{"compound": "Si3GeO8", "space_group": "P1", "method": "r2SCAN", "V/N [Å^3/atom]": 15.3}
{"compound": "AuCd2Ga", "space_group": "R3m", "method": "MS-PBEl", "electronic density of states near the Fermi level (within about 0.2 eV) [states/eV per atom]": 0.333, "mean Fermi velocity ⟨v_F⟩ [10⁵ m/s]": 10.84}
{"compound": "Ba2NiAgAs2", "space_group": "P-6m2, hexagonal", "method": "sX-LDA", "computed energy gap [eV]": 0.00}
{"compound": "HfNbMo3", "space_group": "R3m, rhombohedral", "method": "vdW-DF-cx", "electronic density of states near the Fermi level (within about 0.2 eV) [states/eV per atom]": 0.673}